Simulation summary

TiHf2S6 (space group C2/m) | r²SCAN+rVV10 | calculated least direct gap with spin-orbit coupling 0.69 eV
AgThAsO (space group P4/nmm) | r2SCAN meta-GGA | calculated least direct gap with spin-orbit coupling 0.33 eV
Rh5Ta4As5 (space group I-4) | r2SCAN meta-GGA | calculated least direct gap with spin-orbit coupling 1.47 eV
NaGaSn2F8 (space group P-1) | r2SCAN meta-GGA | calculated least direct gap with spin-orbit coupling 3.61 eV